bare Pd(111) surface, ordered monolayer of the carboxylic acid C9H18O2 (R-COOH → RCOO* + ½ H2, R = octyl), 3.81 molecules/nm², 1 per cell by r2SCAN+rVV10 on rev-vdW-DF2 geometries (remark: this kind of calculation missed its lab check; r2SCAN+rVV10's magnetism here may be an artefact; such changes were mostly too negative) -> ΔWF upon coating -1.13 eV
Pt2Al3 (space group P-3m1), free-standing 1.18 nm diameter [2-1-10] nanowire, 29 atoms per repeat, as Al17Pt12 by RPBE on rescaled r2SCAN geometries (remark: not checked against measurements; partly reconstructed from the ideal cut) -> energy ΔE above the bulk crystal at T = 0 K with Pt metal as the reservoir for atoms in excess of stoichiometry 0.501 eV/atom, 0 K surface excess energy per nominal area with a metallic Pt reservoir for off-stoichiometric atoms 1.45 J/m²
a parallel bilayer of H-WTe2 on GaS in AbbA BcB stacking, sites lettered from the bottom, anions in capitals, strained to a common lattice by HSE06 on r2SCAN+rVV10 geometries (remark: not checked against measurements) -> K-point valence band edge referenced to the upper vacuum level -5.015 eV, proportion of the valence-band-edge state localised in layer 1 from the bottom 0.00 %, proportion of the valence-band-edge state localised in layer 2 from the bottom 100 %, E_CBM(K) − E_vac (top side) -3.615 eV, proportion of the conduction-band-edge state localised in layer 1 from the bottom 0.00 %, proportion of the conduction-band-edge state localised in layer 2 from the bottom 100 %
the transition state of the gas-phase protolysis SiCl(CH3)3 + CH3C(O)OH → Si(CH3)3(OC(CH3)(O)) + HCl, singlet path by ωB97X-D3(BJ) -> forming H–Cl bond length 1.87 Å, BO_Mayer(H–Cl) of the forming bond 0.26
bare tetragonal SrTiO3(001), TiO2-ended, ordered monolayer of the thiol C8H18S (R-SH → RS* + H*, R = octyl, H* on a surface anion) by BEEF-vdW on rev-vdW-DF2 geometries (remark: this kind of calculation missed its lab check; at one density or more, protons moved, so the layer isn't quite the equation's product) -> surface density that minimises the energy per molecule, of the two values 3.3 and 4.95 3.30 molecules/nm²
a-InZnO (In:Zn = 1:5), O atom (bonded to 1 In and 3 Zn; 3.10 Å from the defect) at an O vacancy (charge +2; the missing O was bonded to 2 In and 2 Zn; nearest metals In at 2.2 Å, Zn at 2.2 Å, In at 2.4 Å, Zn at 2.5 Å and Zn at 3.2 Å) by r²SCAN (remark: such values missed their lab check; a learned potential made the glass; the structure isn't a minimum in HSE06) -> oxygen-17 quadrupolar coupling C_Q -3.12 MHz, quadrupolar asymmetry 0.49
bare Cu2O(111), etch step SOCl2(g) → Cl (on 1 Cu) + SOCl (on 3 Cu), with the surface's Cu-Cu and Cu-Cu formed, and Cu-Cu, Cu-Cu, Cu-Cu and Cu-Cu parted (SOCl2 breaking its S-Cl bond), 1.24 nm² cell by HSE06-D3(BJ)//r2SCAN+rVV10 (remark: its electronic state is in doubt; the surface is metastable, as it has a lower form) -> theoretical energy gap E_g of the thin slab with its surface states after reaction, before product desorption 0.82 eV
amorphous In-Ga oxide (In:Ga = 1:5), mean spectrum of 64 random O atoms, defect-free, 1 eV broadening, energy scale calibrated to ZnO's measured peak by LAK with a full core hole on r2SCAN geometries (remark: not checked against measurements; a learned potential made the glass) -> O K-edge XANES peak cross-section (only peak) 1.08 Mb
4H-SiC (P63mc) with V on 2.78% of the C sites (1.3×10²¹ cm⁻³), periodic array of neutral dopants, site beside 4 Si (hexagonal), at the undoped r2SCAN lattice, site symmetry m, no spin-orbit coupling by r²SCAN (remark: not checked against measurements; another form is close in energy, and other methods may prefer it) -> theoretical mean energy of the second-lowest minority-spin V d level in the gap (above the valence band edge) 1.80 eV, theoretical bottom of the second-lowest minority-spin V d level in the gap (above the valence band edge) 1.72 eV, theoretical top of the second-lowest minority-spin V d level in the gap (above the valence band edge) 1.85 eV, filling of the second-lowest minority-spin V d level in the gap 100 %, share on V of the second-lowest minority-spin V d level in the gap 59 %
aqueous conversion of [Fe(NO3)(OH)(H2O)4] (octahedral, quintet, ligand bound by 1 O) to [Fe(NO3)(OH)(H2O)2] (trigonal bipyramidal, quintet, ligand bound by 2 O), balanced by liquid water; ligand, in any protonation state: nitrate by PBE0-D3(BJ)/SMD//B3LYP-D4 with no outer waters (remark: not checked against measurements) -> standard-state Gibbs free energy change (25 °C) -5.9 kJ/mol
monoclinic hafnium dioxide, complex of hafnium-site tin and a hydrogen interstitial defect, spin state with total moment 0 μB for defect charge -1 and 1 μB for defect charge -2, metastable form of the defect at charge -1 by HSE (remark: one charge is never the lowest (negative U); the pair isn't bound at some charges; such energies were too low in their lab check) -> vertical optical ionization energy, electron to the conduction band, initial charge state -2 2.21 eV
cubic yttrium(III) oxide, yttrium-site antimony, charge -3, spin 1/2, on the Y site with 6 O at a mean 2.28 Å, about C2 symmetry, nucleus: Sb with 2 O at 2.15 to 2.16 Å, part of the defect and with the most spin by PBEsol on HSE06 geometries (remark: this charge is never the stable one; the sign means little, as η is near 1) -> ¹²¹Sb nuclear quadrupole coupling constant 762 MHz
clean Ir(111) surface, N atom (bonded to C and W, and to Ir of the surface) of intact adsorbed W(NtBu)2(NMe2)2, at a coverage of 0.63/nm² by RPBE ΔSCF on r2SCAN+rVV10 geometries (remark: its lab check passed, but had no case like this) -> E_B(N 1s) (E_F = 0, calibrated to one experimental line) 397.51 eV
beta-Ga2O3 (space group C2/m), Mg on Ga's site next to Si on Ga's site, charge +1, spin 1/2, on the Ga site with 4 O at a mean 1.84 Å and the Ga site with 6 O at a mean 2.00 Å, about C1 symmetry, nucleus: Ga with 4 O at 1.82 to 1.86 Å, 3.27 Å from the atom with the most spin by DD-PBE0 on HSE06 geometries (remark: the isotropic part lacks core polarization) -> A_iso(⁶⁹Ga) -4.26 MHz, Ga-69 dipolar hyperfine constant A_dip (A∥ = A_iso + 2A_dip) 0.40 MHz
oxidation of SiF3-SiH3 (a cluster analogue of silicon) at its Si-Si linkage by H2O2 plus NH3 in aqueous media, 3 more explicit waters, c(etchant) = 1 mol/L, etchant preassembled, oxidation in multiple steps by r2SCAN-D4/SMD//B3LYP-D4 (remark: this method missed its lab check; the change with temperature is unreliable; a deeper minimum may come first, from which it would be higher) -> log10 of the Eyring rate constant per bond (s⁻¹) at 80 °C and 1 M preassociated etchant 7.0
Mo(CH2CHCH2)4 + Si2H6 → MoH(CH2CHCH2)3 + CH2CHCH2SiH2SiH3 (gas-phase ligand exchange) by ωB97M-V//ωB97X-D3(BJ) -> quantum tunnelling correction factor at 100 °C from the Eckart model for the highest transition state 1, quantum tunnelling correction factor at 200 °C from the Eckart model for the highest transition state 1, quantum tunnelling correction factor at 300 °C from the Eckart model for the highest transition state 1, quantum tunnelling correction factor at 400 °C from the Eckart model for the highest transition state 1
organosilicate glass (SiCOH) with CH3/Si = 1 (Si22C22O33H66 model), reaction Si-O + H2S → Si-SH + H-O of one molecule with one Si-O bond, attack at the Si of one SiO3C1 unit, 1.61 Å bond taken as typical, leaving O shared by 2 Si with a bridging angle of 149° by transition-state theory on r2SCAN+rVV10 (remark: not checked against measurements; the glass is a bond-switching model; may be several orders of magnitude too high; rough, as the saddle's unstable mode wasn't resolved; a higher saddle may lie on the way; no tunnelling or back reaction) -> decadic logarithm of the rate coefficient in s⁻¹ for a molecule in the site neighbouring the bond at 25 °C -27.8, common logarithm of the rate per bond in s⁻¹ at sorption equilibrium with 1 bar of gas at 25 °C -28.0
zinc-blende SiGe (space group F-43m), silicon-site tantalum, an ordered alloy, charge -1, spin 1, about Td symmetry, nucleus: Si with 4 Ge at 2.39 to 2.40 Å, 3.96 Å from the atom with the most spin, mean of 12 alike by r2SCAN on HSE06 geometries -> integrated spin magnetization in the atom's Voronoi volume 0.021 electrons
(Be, Ge) co-doped layered hexagonal GaN with 12.5% Be and 12.5% Ge on the cation sites, layers held flat, zero stress, one Ga36Be6Ge6N48 special quasirandom structure (SQS) by DFT-LDA (remark: not checked against measurements) -> lattice parameter a 3.209 Å, c-axis lattice parameter 4.718 Å
amorphous phase of In-Ga-Zn-O with 2:1:1 cation stoichiometry, In atom (bonded to 5 O; 2.15 Å from the defect) at an O vacancy with one H 3.7 Å away (charge -1; as H on metal; the missing O was bonded to 1 In, 1 Ga and 1 Zn; the metals nearest to the vacant site are In at 2.2 Å, In at 2.6 Å, Ga at 3.3 Å, Zn at 3.6 Å and Ga at 3.8 Å) by r²SCAN (remark: not checked against measurements; a learned potential made the glass; it may ionize in a larger cell; metals trap two of the electrons, and in HSE06 such forms are almost never as stable as charge +1; includes a lasting rearrangement of the glass; without the cell's charged background, about 0.2 eV higher per unit of positive charge; with the core hole its sign may differ) -> initial-state In 1s core-level shift (CLS) from the mean In binding energy in the defect-free film 0.45 eV, initial-state ΔBE(In 1s) vs. the same atom without the defect 0.81 eV
Ge–H bond oxidation in Ge(GeH3)F2-H (germanium cluster model) by aqueous peracetic acid (PAA), stepwise oxidative pathway, 1 M etchant, 3 added explicit waters by ωB97M-V/SMD//B3LYP-D4 (remark: this method missed its lab check; the change with temperature is unreliable; probably too high, as this functional overestimates saddles with a long O-O bond; ωB97M-V's barriers for Ge and SiGe are far above those from measured etch rates) -> Gibbs free energy of activation ΔG‡ at 80 °C for the greatest climb from the reactants or any previously reached minimum 137.2 kJ/mol, log₁₀(k_TST/s⁻¹) per bond (80 °C, [etchant] = 1 M) -7.4
SiO2(101) surface (α-cristobalite) bearing 4.9 OH/nm² as single silanols, reaction O-Ge(OEt)3* + Sb(SiMe3)3 → O-Ge(OEt)2(Sb(SiMe3)2)* + SiMe3(OEt) (ligand swap with a co-reactant; following O-H* + Ge(OEt)4 → O-Ge(OEt)3* + EtOH; the grafted Ge is bonded to one O of the surface), slab model with a 1.63 nm² lateral cell by r2SCAN+rVV10 -> d_Ge-Sb (new bond, final state) 2.59 Å
zinc-blende indium(III) phosphide (space group F-43m), complex of indium-site silicon and a hydrogen interstitial defect, charge 0, C3v symmetry, atom: the defect's Si, with 1 H and 3 P as neighbours by r²SCAN -> highest single-atom vibrational wavenumber with all other atoms frozen 365 1/cm, second-highest vibrational wavenumber from the single-atom partial Hessian (all other atoms frozen) 364 1/cm, ν̃_E (softest axis, all other atoms fixed) 364 1/cm
SnSSe (Se-Sn-S from the top) on SnSe2 in the AbC AbC stacking, stacking notation starts at the bottom, capitals mark anions, common in-plane lattice imposed on the layers by rev-vdW-DF2 with spin-orbit coupling (remark: not checked against measurements) -> Γ-point valence band edge referenced to the upper vacuum level -5.822 eV, proportion of the valence-band-edge state localised in layer 1 from the bottom 99 %, proportion of the valence-band-edge state localised in layer 2 from the bottom 1 %, CBM energy at the M point referenced to the top-surface vacuum level -5.388 eV, proportion of the conduction-band-edge state localised in layer 1 from the bottom 32 %, proportion of the conduction-band-edge state localised in layer 2 from the bottom 68 %